Computed values

Crystal & Symmetry & Case & Method & Remark & Spin-up minus spin-down electron count in the atom's Voronoi cell [electrons] \\
\hline
monoclinic HfO2 & P21/c & La on Hf's site next to La on Hf's site, charge -1, spin 1/2, about C1 symmetry, nucleus: La with 7 O at 2.24 to 2.44 Å, part of the defect, 4.36 Å from the atom with the most spin & r2SCAN on HSE06 geometries & this charge is never the stable one & 0.002 \\
4H-silicon carbide & - & Cd$_\text{Si}$, 4H polytype, charge +1, spin 3/2, on the hexagonal site of Si, about C3v symmetry, nucleus: Cd with 4 C at 2.17 to 2.18 Å, part of the defect, 2.17 Å from the atom with the most spin & PBEsol on HSE06 geometries & - & 0.211 \\